Computed values

compound  symmetry  case  functional  work function [eV]
ordered PdTeSe0.5S0.5(100) surface  P2_1, monoclinic  18.3 Å film  PBEsol  4.82
BY(100) surface  Cmcm, orthorhombic  7.0 Å film  r2SCAN  3.81